DFT results

| Crystal | System | Functional | Remark | Mean ΔE_rxn per molecule [eV] |
|---|---|---|---|---|
| clean W(110) | full inhibitor layer of (dimethylamino)dimethyl(3,3,3-trifluoropropyl)silane (bound by SiMe2(C2H4CF3)(NMe2) → SiC6H13NF3* + CH3*), 1.48 nm² cell, 1.3 molecules per nm² | optB88-vdW//r2SCAN+rVV10 | r2SCAN+rVV10 missed its lab check on layers' densities and losses; this form may be reached only by further steps | -2.38 |